{"formula": "α-cristobalite SiO2(101) with 4.9 single silanols per nm²", "case": "reaction Al-O-H* + GaMe3 → Al-O-GaMe2* + CH4 (next cycle's ligand exchange; following O-H* + AlMe3 → O-AlMe2* + CH4 and then O-AlMe2* + H2O → O-AlMe(OH)* + CH4 and then O-AlMe(OH)* + H2O → O-Al(OH)2* + CH4; the grafted Al is bonded to one O and one OH of the surface), 1.63 nm² cell", "xc": "r²SCAN+rVV10", "remark": "the reference surface relaxed to a lower form; the starting fragment isn't quite the equation's", "highest occupied level of the slab relative to the vacuum level after the reaction and removal of any gaseous product [eV]": -6.75, "E_LUMO − E_vac of the slab after reaction, with any gaseous byproduct removed [eV]": -1.17, "reaction-induced change in the cell's outward surface dipole, with any gaseous byproduct removed, relative to the surface before the step [e Å]": 0.13}
{"formula": "H-terminated Si(001)-(2×1) slab with both in-plane lattice constants changed by −3.0%", "case": "neutral S atom on Si's site, in-plane supercell area of 2.22 nm²", "xc": "r²SCAN+rVV10", "remark": "a carrier lies partly on the slab's underside; its k-points omit Γ, so the gap may be too wide", "highest occupied level of the slab (with S in the fourth atomic layer (under a dimer row), relative to vacuum) [eV]": -3.83, "lowest unoccupied level of the slab (with S in the fourth atomic layer (under a dimer row), relative to vacuum) [eV]": -3.62, "highest occupied level of the slab (with S in the sixth atomic layer, relative to vacuum) [eV]": -3.96, "lowest unoccupied level of the slab (with S in the sixth atomic layer, relative to vacuum) [eV]": -3.73}
{"formula": "Ge(111) with a single hydrogen atom chemisorbed on each first-layer germanium atom", "case": "etch step (*Ge)GeH(OH)2 + H2O(g) → *GeH + GeH(OH)3(g) (H2O breaking the last Ge-Ge back bond), simulation cell of 1.25 nm²", "xc": "r²SCAN+rVV10", "remark": "its k-points omit Γ, so the gap may be too wide", "highest occupied level of the slab relative to the vacuum level before reaction [eV]": -4.74, "energy of the lowest unoccupied state of the initial slab, referenced to vacuum [eV]": -3.25, "highest occupied energy level of the slab relative to vacuum after the reaction step and removal of any gaseous product [eV]": -4.69}
{"formula": "GaN(10-10) with coadsorbed NH2 (one on each surface Ga) and H (one on each surface N)", "case": "etch step *NH + HBr(g) → Br (held as an anion, near the surface but with no covalent bond to it) + *NH-H (HBr splitting its H-Br bond), simulation cell of 0.99 nm²", "xc": "r²SCAN+rVV10", "highest occupied level of the slab relative to the vacuum level before reaction [eV]": -5.09, "energy of the lowest unoccupied state of the initial slab, referenced to vacuum [eV]": -2.53, "change in the slab's outward dipole per simulation cell from the unreacted surface to the products before desorption [e Å]": -0.85}
{"formula": "Si(110) with a single hydrogen atom chemisorbed on each first-layer silicon atom", "case": "etch step (*Si)SiF3 → *SiF + SiF2(g) (SiF2 leaving; once the site has reacted with 2 HF), simulation cell of 1.25 nm²", "xc": "r²SCAN+rVV10", "remark": "its k-points omit Γ, so the gap may be too wide", "highest occupied level of the slab relative to the vacuum level before reaction [eV]": -5.54, "energy of the lowest unoccupied state of the initial slab, referenced to vacuum [eV]": -3.48}
{"formula": "hydroxylated bixbyite In2O3(111) with 3.4 OH per nm² in bridging sites", "case": "etch step *In + *OH + HF(g) + H2O(g) → *In-F + H2O(g) + H2O(g) (HF turning OH into H2O, with H2O as the proton's relay), simulation cell of 1.78 nm²", "xc": "r²SCAN+rVV10", "highest occupied level of the slab relative to the vacuum level before reaction [eV]": -5.77, "energy of the lowest unoccupied state of the initial slab, referenced to vacuum [eV]": -4.04, "highest occupied energy level of the slab relative to vacuum after the reaction step and removal of any gaseous product [eV]": -6.02, "vacuum-referenced energy of the slab's lowest unoccupied state after reaction and desorption of any volatile product [eV]": -4.28}
{"formula": "β-Si3N4(0001) surface with 6.0 NH2/nm² and 6.0 NH/nm²", "case": "reaction N-H* + Ta(NtBu)(NMe2)3 → N-Ta(NtBu)(NMe2)2* + HNMe2 (first ligand exchange), in-plane supercell area of 1.50 nm²", "xc": "r²SCAN+rVV10", "highest occupied level of the slab relative to the vacuum level before the reaction [eV]": -4.24, "E_LUMO of the slab vs. vacuum (before the step) [eV]": -0.54, "change in the slab's outward dipole per supercell on going from the initial surface to the saddle point [e Å]": -0.14}
{"formula": "(100) surface of Si0.5Ge0.5 in the 2×1 reconstruction with one F at each end of every dimer", "case": "etch step F2(g) → F (on a further Ge) + F (on the site's neighbour Si and a further Ge), with the surface's Si-Ge parted (the first reaction of F2 near the Si-Si back bond of (*Si)2SiF2; once the site has reacted with 1 F2), near the site: one Si that starts bonded to Si at 2.33, Ge at 2.39, Ge at 2.39 and Ge at 2.40 Å, 1.22 nm² cell", "xc": "r²SCAN+rVV10", "remark": "its k-points omit Γ, so the gap may be too wide; one random arrangement of the alloy", "highest occupied level of the slab relative to the vacuum level before reaction [eV]": -7.05, "energy of the lowest unoccupied state of the initial slab, referenced to vacuum [eV]": -5.56}
{"formula": "hydroxylated monoclinic ZrO2(-111), with 4.5 bridging OH per nm²", "case": "reaction O-H* + AlEt3 → O-AlEt2* + C2H6 (first ligand exchange), in-plane supercell area of 1.33 nm²", "xc": "r²SCAN+rVV10", "highest occupied level of the slab relative to the vacuum level after the reaction and removal of any gaseous product [eV]": -6.05, "E_LUMO − E_vac of the slab after reaction, with any gaseous byproduct removed [eV]": -2.36, "reaction-induced change in the cell's outward surface dipole, with any gaseous byproduct removed, relative to the surface before the step [e Å]": -0.16}
{"formula": "AlN(000-1) covered with H", "case": "reaction GaCl(g) + H* → GaHCl* (insertion in a surface bond) at a surface N atom, H on 75% of the outermost-layer atoms, 1.00 nm² cell", "xc": "r²SCAN+rVV10", "remark": "its k-points omit Γ, so the gap may be too wide", "highest occupied level of the slab relative to the vacuum level before the reaction [eV]": -4.29, "E_LUMO of the slab vs. vacuum (before the step) [eV]": -0.70}